Simulation summary

| Compound | Functional | Remark | Result |
|---|---|---|---|
| vacancy of S beside a vacancy of S across the layer in free-standing monolayer SnS (puckered) | HSE06 | not checked against measurements | E_f^0 referenced to α-sulfur 3.96 eV; energy of formation when neutral, tin-rich environment 2.32 eV; energy of formation when neutral, sulfur-rich environment 3.96 eV |
| Ta on Mo's site beside an adatom of H in free-standing monolayer 2H-MoTe2 | r²SCAN+rVV10 | the same atoms are lower as another defect; not checked against measurements | formation energy when neutral (from bcc Ta, H2 gas and bcc Mo) 0.32 eV |
| Cl on Se's site in free-standing monolayer WSe2 (2H) under 2% biaxial tension | r²SCAN+rVV10 | depends on the cell's size; a carrier spreads over the cell; not checked against measurements | formation energy of the neutral defect relative to gas-phase Cl2 and solid Se 1.02 eV |
| Zr substitutional at the Se site of freestanding single-layer 1T-ZrSe2 | rev-vdW-DF2 | depends on the cell's size; the same atoms are lower as another defect; not checked against measurements | formation energy when neutral (from hcp Zr and solid Se) 3.25 eV; energy of formation when neutral, zirconium-rich environment 1.30 eV; energy of formation when neutral, selenium-rich environment 7.14 eV |
| Co adatom on a freestanding 2H-WS2 monolayer | r²SCAN+rVV10 | not checked against measurements | E_f^0 referenced to hcp cobalt 2.75 eV |
| Ta substitutional at the Zr site of freestanding single-layer 1T-ZrS2 | r²SCAN+rVV10 | a lower bound, as the guest's own compounds aren't counted; not checked against measurements | neutral defect formation energy (Zr-rich, Ta from bcc Ta) 2.32 eV; neutral defect formation energy (S-rich, Ta from bcc Ta) -2.87 eV |
| Sn on In's site beside a vacancy of Se in free-standing monolayer InSe | rev-vdW-DF2 | not checked against measurements | formation energy when neutral (from α-Sn, solid In and solid Se) 2.47 eV |
| O on Se's site beside a vacancy of Se in the same plane in free-standing monolayer 2H-MoSe2 | HSE06 | not checked against measurements | formation energy of the neutral defect relative to gas-phase O2 and solid Se 1.69 eV |